The reaction C6H4N3* + H2O → benzotriazole + OH* at a full inhibitor layer of benzotriazole (bound by benzotriazole + NH2* → C6H4N3* + NH3; 3.4 per nm²) on NH2/NH-terminated amorphous Si3N4 (4.3 NH2/nm², 4.3 NH/nm²) (A = 1.16 nm², P = 10 Pa) was studied in transition-state theory on optB88-vdW//r2SCAN+rVV10 (remark: r2SCAN+rVV10 missed its lab check on layers' densities and losses; its edge-sharing tetrahedra may be unusually reactive; one patch of a glass that a learned potential made; the saddle covers only part of the step; the slab has a lower form; the top comes before the co-reactant splits), where its Arrhenius parameter E_a for the rate constant from the adsorbed state at 250 °C equals 1.73 eV, its log10[k(250 °C)/s⁻¹] for the adsorbed precursor state reacting equals -5.5, its log10 k_r (reverse reaction, k_r in s⁻¹) at 250 °C equals -5.5 and its log10 of the reaction probability at 250 °C equals -16.0. Within transition-state theory on optB88-vdW//r2SCAN+rVV10, the reaction ethanedithiol → C2H5S2* + H* (by S-H scission, opening one of the surface's Si-O bonds; ethanedithiol = 1,2-ethanedithiol) on methylated amorphous SiO2 (a model of SiOCH), with 2.8 Si-CH3 and 1.4 OH per nm² (1.45 nm² cell, gas at 10 Pa) (remark: r2SCAN+rVV10 missed its lab check on sticking probabilities; one patch of a glass that a learned potential made; the slab may have a lower form) is found to have an Arrhenius parameter E_a for the rate constant from the adsorbed state at 250 °C of 1.40 eV, a log10[k(250 °C)/s⁻¹] for the adsorbed precursor state reacting of -1.7, a log10 k_r (reverse reaction, k_r in s⁻¹) at 250 °C of 5.6 and a log10(r_fwd / s⁻¹) per site at 250 °C, reverse reaction neglected of -5.3. The reaction Hf(NMe2)4 → C8H23HfN4* + H* (by C-H scission; Hf(NMe2)4 = tetrakis(dimethylamido)hafnium) at a full inhibitor layer of 1,3-dimethylimidazol-2-ylidene (bound by IMe → C5H7N2* + ½ H2; 3.4 per nm²) on bare Cu(111) (1.48 nm² cell, gas at 10 Pa) was studied in transition-state theory on r2SCAN+rVV10 (remark: not checked against measurements; its electronic state is in doubt; the inhibitors move aside, over an unknown barrier; with estimated vibrations), where its Arrhenius parameter E_a for the rate constant from the adsorbed state at 250 °C equals 1.80 eV, its log₁₀ of the Arrhenius prefactor for the surface reaction starting from the adsorbed state, in s⁻¹, at 250 °C equals 9.9, its log10[k(250 °C)/s⁻¹] for the adsorbed precursor state reacting equals -7.4 and its log10 of the reaction probability at 250 °C equals -20.2. The reaction [C4H4N]* + HfCl4 → Cl* + [C4H4N]HfCl3 at a full inhibitor layer of pyrrole (bound by pyrrole + OH* → C4H4N* + H2O; 3.3 per nm²) on amorphous HfO2 with 6.7 OH per nm² (1.19 nm² cell, gas at 10 Pa) was studied in transition-state theory on rev-vdW-DF2//r2SCAN+rVV10 (remark: not checked against measurements; from a constrained structure, not a true saddle; one patch of a glass that a learned potential made; the products lie above the transition state; with estimated vibrations), where its Arrhenius parameter E_a for the rate constant from the adsorbed state at 250 °C equals 0.54 eV, its log10[k(250 °C)/s⁻¹] for the adsorbed precursor state reacting equals 7.9 and its log10 of the reaction probability at 250 °C equals -2.7. Within transition-state theory on r2SCAN+rVV10, the reaction Ru(tmm)(CO)3 → C7H5O3Ru* + H* (by C-H scission; Ru(tmm)(CO)3 = tricarbonyl(trimethylenemethane)ruthenium) at a full inhibitor layer of isopropanol (bound by iPrOH → C3H7O* + ½ H2; 3.8 per nm²) on clean ruthenium (0001) surface (A = 1.57 nm², P = 10 Pa) (remark: not checked against measurements; with estimated vibrations) is found to have an Arrhenius parameter E_a for the rate constant from the adsorbed state at 250 °C of 0.61 eV, a log₁₀ of the Arrhenius prefactor for the surface reaction starting from the adsorbed state, in s⁻¹, at 250 °C of 12.5, a log10[k(250 °C)/s⁻¹] for the adsorbed precursor state reacting of 6.6, a log10 k_r (reverse reaction, k_r in s⁻¹) at 250 °C of 4.9 and a log10 of the reaction probability at 250 °C of -7.3. The reaction [C2H5O]* + Mo(PhEt)2 → [C2H5O]Mo(PhEt)* + PhEt (Mo(PhEt)2 = bis(ethylbenzene)molybdenum) at a full inhibitor layer of ethanol (bound by EtOH + OH* → C2H5O* + H2O; 5.4 per nm²) on a-Al2O3 (7.2 OH/nm²) (A = 1.11 nm², P = 10 Pa) was studied in transition-state theory on optB88-vdW//r2SCAN+rVV10 (remark: not checked against measurements; an unconfirmed saddle; crowded by its periodic images; one patch of a glass that a learned potential made; the slab has a lower form; with estimated vibrations), where its Arrhenius parameter E_a for the rate constant from the adsorbed state at 250 °C equals 2.70 eV and its log10[k(250 °C)/s⁻¹] for the adsorbed precursor state reacting equals -13.8. The reaction Ru(EtCp)2 → C14H17Ru* + H* (by C-H scission; Ru(EtCp)2 = bis(ethylcyclopentadienyl)ruthenium) at a full inhibitor layer of bis(dimethylamino)dimethylsilane (bound by SiMe2(NMe2)2 → SiC6H17N2* + ½ H2; 2.0 per nm²) on clean molybdenum (110) surface (A = 1.54 nm², P = 10 Pa) was studied in transition-state theory on r2SCAN+rVV10 (remark: not checked against measurements; an unconfirmed saddle; the inhibitors move aside, over an unknown barrier; with estimated vibrations), where its Arrhenius parameter E_a for the rate constant from the adsorbed state at 250 °C equals 0.77 eV, its log₁₀ of the Arrhenius prefactor for the surface reaction starting from the adsorbed state, in s⁻¹, at 250 °C equals 12.9, its log10[k(250 °C)/s⁻¹] for the adsorbed precursor state reacting equals 5.5, its log10 k_r (reverse reaction, k_r in s⁻¹) at 250 °C equals 0.8 and its log10 of the reaction probability at 250 °C equals -6.3. Within transition-state theory on r2SCAN+rVV10, the reaction O-H* + HfCl4 → O-HfCl3* + HCl at a full inhibitor layer of acetylacetone (enol) (bound by Hacac + OH* → C5H7O2* + H2O; 3.0 per nm²), less one molecule per cell, on monoclinic ZrO2(-111), hydroxylated (4.5 bridging OH per nm²) (A = 1.33 nm², P = 10 Pa) (remark: not checked against measurements; a lower path may exist; from a constrained structure, not a true saddle; the reference layer relaxed to a lower form; the top may be a constrained point on the way into the layer; with estimated vibrations) is found to have an Arrhenius parameter E_a for the rate constant from the adsorbed state at 250 °C of 0.94 eV, a log₁₀ of the Arrhenius prefactor for the surface reaction starting from the adsorbed state, in s⁻¹, at 250 °C of 13.5, a log10[k(250 °C)/s⁻¹] for the adsorbed precursor state reacting of 4.4 and a log10 of the reaction probability at 250 °C of 0.0. The reaction [C4H12NSi]* + Hf(NMe2)4 → NMe2* + [C4H12NSi]Hf(NMe2)3* (Hf(NMe2)4 = tetrakis(dimethylamido)hafnium) at a full inhibitor layer of bis(dimethylamino)dimethylsilane (bound by SiMe2(NMe2)2 → SiC4H12N* + C2H6N*; 1.1 per nm²) on bare TiN(100) (1.78 nm² cell, gas at 10 Pa) was studied in transition-state theory on optB88-vdW//r2SCAN+rVV10 (remark: not checked against measurements; a higher saddle may lie on the way; an unconfirmed saddle; other bonds change too; with estimated vibrations), where its Arrhenius parameter E_a for the rate constant from the adsorbed state at 250 °C equals 2.56 eV, its log10[k(250 °C)/s⁻¹] for the adsorbed precursor state reacting equals -16.8, its log10 k_r (reverse reaction, k_r in s⁻¹) at 250 °C equals 4.1 and its log10(r_fwd / s⁻¹) per site at 250 °C, reverse reaction neglected equals -23.3. Within transition-state theory on r2SCAN+rVV10, the reaction SiMe2(nOct)(NMe2) → C12H28NSi* + H* (by C-H scission; SiMe2(nOct)(NMe2) = (dimethylamino)dimethyl(octyl)silane) on bare W(110) (1.48 nm² cell, gas at 10 Pa) (remark: this method missed its lab check on sticking probabilities; crowded by its periodic images) is found to have an Arrhenius parameter E_a for the rate constant from the adsorbed state at 250 °C of 0.19 eV, a log₁₀ of the Arrhenius prefactor for the surface reaction starting from the adsorbed state, in s⁻¹, at 250 °C of 12.2, a log10[k(250 °C)/s⁻¹] for the adsorbed precursor state reacting of 10.4, a log10 k_r (reverse reaction, k_r in s⁻¹) at 250 °C of 2.3 and a log10 of the reaction probability at 250 °C of 0.0. The reaction O-H* + MoCl5 → O-MoCl4* + HCl at a full inhibitor layer of acetylacetone (enol) (bound by Hacac + OH* → C5H7O2* + H2O; 2.0 per nm²) on a-TiO2 (4.1 OH/nm²) (A = 1.46 nm², P = 10 Pa) was studied in transition-state theory on r2SCAN+rVV10 (remark: not checked against measurements; one patch of a glass that a learned potential made; with estimated vibrations), where its Arrhenius parameter E_a for the rate constant from the adsorbed state at 400 °C equals 0.36 eV, its log₁₀ of the Arrhenius prefactor for the surface reaction starting from the adsorbed state, in s⁻¹, at 400 °C equals 11.9, its log10[k(400 °C)/s⁻¹] for the adsorbed precursor state reacting equals 9.2, its log10 k_r (reverse reaction, k_r in s⁻¹) at 400 °C equals 7.7 and its log10 of the reaction probability at 400 °C equals -1.8. The reaction BCl3 → BCl2* + Cl* (opening one of the surface's Si-Si bonds) on Cl-capped silicon (100)-(2×1) surface, one Cl on each atom of the dimers (A = 1.18 nm², P = 10 Pa) was studied in transition-state theory on rev-vdW-DF2//r2SCAN+rVV10 (remark: this method missed its lab check on sticking probabilities), where its Arrhenius parameter E_a for the rate constant from the adsorbed state at 250 °C equals 2.67 eV, its log10[k(250 °C)/s⁻¹] for the adsorbed precursor state reacting equals -15.0, its log10 k_r (reverse reaction, k_r in s⁻¹) at 250 °C equals 3.7 and its log10(r_fwd / s⁻¹) per site at 250 °C, reverse reaction neglected equals -24.9.